Calculated properties

r2SCAN meta-GGA run on interstitial hydrogen impurity at the interface between Au(001) and InP(001), 1.43×10¹⁴ per cm² (remark: an idealized interface; this method failed its lab check on Si and Ge) finished: segregation energy (from the interior of InP) = -1.39 eV, segregation energy (from the interior of Au) = -0.62 eV, partition energy (inside Au less inside InP) = -0.77 eV, shift of the electron barrier (doped less clean) = -0.06 eV
HSE06 hybrid DFT run on As in place of Si at the interface of β-Si3N4 on Si(111), 1.95×10¹⁴ per cm² (remark: another sort of site lies lower; an idealized interface; this method failed its lab check) finished: segregation energy (from the interior of Si) = -0.33 eV, segregation energy (from the interior of β-Si3N4) = -5.92 eV, partition energy (inside β-Si3N4 less inside Si) = 5.59 eV, potential step from the dopant (rise of Si3N4's bands against Si's) = 0.05 eV
HSE06 hybrid DFT run on N in place of Si at the interface of NiSi(101) on Si(111), 1.95×10¹⁴ per cm² (remark: another sort of site lies lower; an idealized interface; the same calculation in r2SCAN failed its lab check) finished: segregation energy (from the interior of Si) = -2.33 eV, segregation energy (from the interior of NiSi) = -4.41 eV, partition energy (inside NiSi less inside Si) = 2.08 eV, shift of the electron barrier (doped less clean) = 0.29 eV
HSE06 hybrid DFT run on Sn_Ge at the NiGe(101)/Ge(111) interface, 1.79×10¹⁴ per cm² (remark: an idealized interface; the same calculation in r2SCAN failed its lab check) finished: segregation energy (from the interior of Ge) = -0.54 eV, segregation energy (from the interior of NiGe) = -0.47 eV, partition energy (inside NiGe less inside Ge) = -0.07 eV
r2SCAN meta-GGA run on Mo(110)/4H-SiC(0001) interface with As on the Si site, 1.22×10¹⁴ per cm² (remark: the reference site may not be converged; a lone dopant may differ; an idealized interface; this method failed its lab check on Si and Ge) finished: segregation energy (from the interior of 4H-SiC) = -2.31 eV
r2SCAN meta-GGA run on oxygen interstitial defect at the interface formed by Si0.5Ge0.5 on the (111) face of silicon, 0.65×10¹⁴ per cm² (remark: the alloy is an ordered stand-in) finished: segregation energy (from the interior of Si) = -0.30 eV, segregation energy (from the interior of Si0.5Ge0.5) = 0.03 eV, shift of the band offsets (Si0.5Ge0.5 less Si) = -0.01 eV
HSE06 hybrid DFT run on Si_Ge at the NiGe(010)/Ge(001) interface, 1.55×10¹⁴ per cm² (remark: an idealized interface; the same calculation in r2SCAN failed its lab check) finished: segregation energy (from the interior of Ge) = -0.35 eV, segregation energy (from the interior of NiGe) = 0.01 eV, partition energy (inside NiGe less inside Ge) = -0.36 eV
r2SCAN meta-GGA run on Si0.5Ge0.5 on Ge(001) with a substitutional P impurity (Ge or Si site) at the interface, 1.55×10¹⁴ per cm² (remark: the alloy is an ordered stand-in) finished: segregation energy (from the interior of Ge) = -0.22 eV, segregation energy (from the interior of Si0.5Ge0.5) = 0.06 eV, partition energy (inside Si0.5Ge0.5 less inside Ge) = -0.28 eV
r2SCAN meta-GGA run on Na in an interfacial interstitial site of the Ge-on-Si(001) heterostructure, 0.84×10¹⁴ per cm² finished: segregation energy (from the interior of Si) = -0.32 eV, segregation energy (from the interior of Ge) = -0.07 eV
r2SCAN meta-GGA run on Mg in place of Ga at the interface of Al(001) on GaAs(001), ending in As, 1.56×10¹⁴ per cm² (remark: the reference site may not be converged; an idealized interface; this method failed its lab check on Si and Ge) finished: segregation energy (from the interior of GaAs) = -0.51 eV
r2SCAN meta-GGA run on In substituting for Si at the Ag(111)/Si(111) interface, 0.65×10¹⁴ per cm² (remark: another sort of site lies lower; an idealized interface; this method failed its lab check) finished: segregation energy (from the interior of Si) = -0.82 eV, shift of the electron barrier (doped less clean) = -0.01 eV
HSE06 hybrid DFT run on Pt in place of Ni at the interface of NiGe(001) on Ge(001), 1.03×10¹⁴ per cm² (remark: the contact is strongly strained; an idealized interface; the same calculation in r2SCAN failed its lab check) finished: segregation energy (from the interior of NiGe) = -0.17 eV
r2SCAN meta-GGA run on Se_Si at the abrupt SiO2/Si(110) interface, 1.59×10¹⁴ per cm² (remark: another sort of site lies lower; an idealized interface; this method failed its lab check) finished: segregation energy (from the interior of Si) = -1.19 eV, potential step from the dopant (rise of SiO2's bands against Si's) = 0.01 eV
r2SCAN meta-GGA run on interstitial F at the In0.25Ga0.75As/GaAs(001) interface, 1.56×10¹⁴ per cm² finished: segregation energy (from the interior of GaAs) = -0.22 eV, segregation energy (from the interior of In0.25Ga0.75As) = 0.00 eV, partition energy (inside In0.25Ga0.75As less inside GaAs) = -0.22 eV
r2SCAN meta-GGA run on Hf substituting for Ti at the TiSi(101)/Si(001) interface, 1.69×10¹⁴ per cm² (remark: an idealized interface; this method failed its lab check) finished: segregation energy (from the interior of TiSi) = -0.02 eV, shift of the electron barrier (doped less clean) = -0.01 eV
HSE06 hybrid DFT run on Sc_Ga or Sc_In at the In0.5Ga0.5As/InP(001) interface, 1.43×10¹⁴ per cm² finished: segregation energy (from the interior of InP) = -0.01 eV, segregation energy (from the interior of In0.5Ga0.5As) = -0.22 eV, partition energy (inside In0.5Ga0.5As less inside InP) = 0.20 eV, shift of the band offsets (In0.5Ga0.5As less InP) = 0.00 eV
HSE06 hybrid DFT run on interstitial H at the In0.25Ga0.75N/GaN(0001) interface, 2.85×10¹⁴ per cm² finished: segregation energy (from the interior of GaN) = -0.58 eV, segregation energy (from the interior of In0.25Ga0.75N) = -0.04 eV, partition energy (inside In0.25Ga0.75N less inside GaN) = -0.54 eV
HSE06 hybrid DFT run on Bi_Si at the PtSi(110)/Si(111) interface, 1.3×10¹⁴ per cm² (remark: an idealized interface; the same calculation in r2SCAN failed its lab check) finished: segregation energy (from the interior of Si) = -1.50 eV, segregation energy (from the interior of PtSi) = -2.07 eV, partition energy (inside PtSi less inside Si) = 0.56 eV, shift of the electron barrier (doped less clean) = -0.05 eV
r2SCAN meta-GGA run on Sc substituting for Ni at the NiSi(010)/Si(001) interface, 1.69×10¹⁴ per cm² (remark: another sort of site lies lower; a lone dopant may differ; an idealized interface; this method failed its lab check) finished: segregation energy (from the interior of NiSi) = -1.77 eV, shift of the electron barrier (doped less clean) = -0.14 eV
r2SCAN meta-GGA run on B substituting for Si at the Ti(0001)/4H-SiC(0001) interface, 3.05×10¹⁴ per cm² (remark: the reference site may not be converged; a lone dopant may differ; an idealized interface; this method failed its lab check on Si and Ge) finished: segregation energy (from the interior of 4H-SiC) = -2.04 eV
r2SCAN meta-GGA run on Bi_Si at the Y3Si5(0001)/Si(111) interface, 0.65×10¹⁴ per cm² (remark: an idealized interface; this method failed its lab check) finished: segregation energy (from the interior of Si) = -0.70 eV, segregation energy (from the interior of Y3Si5) = 0.34 eV
r2SCAN meta-GGA run on Be substituting for Ga at the Au(001)/GaAs(001) interface, 0.78×10¹⁴ per cm² (remark: a nearly equal site gives another shift; the reference site may not be converged; an idealized interface; this method failed its lab check on Si and Ge) finished: segregation energy (from the interior of GaAs) = -0.29 eV
r2SCAN meta-GGA run on oxygen interstitial defect at the interface formed by GaAs on the (110) face of germanium, 1.46×10¹⁴ per cm² finished: segregation energy (from the interior of Ge) = -0.22 eV, segregation energy (from the interior of GaAs) = -0.72 eV, partition energy (inside GaAs less inside Ge) = 0.50 eV, shift of the band offsets (GaAs less Ge) = 0.04 eV
r2SCAN meta-GGA run on Pt substituting for Ti at the TiSi(001)/Si(111) interface, 1.95×10¹⁴ per cm² (remark: another sort of site lies lower; the contact is strongly strained; an idealized interface; this method failed its lab check) finished: segregation energy (from the interior of TiSi) = -0.48 eV